## Hf3AlN (space group Cmcm)
PET-OMAD, Reuss's bound at 300 K (on a structure that the potential relaxed and DFT didn't) results
Reuss bulk modulus at 300 K from a machine-learning interatomic potential: 133 GPa
experiment: Hf3AlN (phase not stated): bulk modulus 149 GPa (ceramic)

## CaPd (space group Pm-3m)
PET-OMAD, Reuss's bound at 300 K, on a structure that the potential relaxed and DFT didn't results
Reuss bulk modulus at 300 K from a machine-learning interatomic potential: 56.1 GPa

## Ge$_{2}$LuPdRh (space group I-4m2)
a learned potential, Reuss's bound at 300 K, on a structure that the potential relaxed and DFT didn't results
Reuss bulk modulus at 300 K from a machine-learning interatomic potential: 129.1 GPa

## NbP$_{2}$ (niobium diphosphide) (space group C2/m)
PET-OMAD, Reuss's bound at 300 K (on a structure that the potential relaxed and DFT didn't) results
Reuss bulk modulus at 300 K from a machine-learning interatomic potential: 141 GPa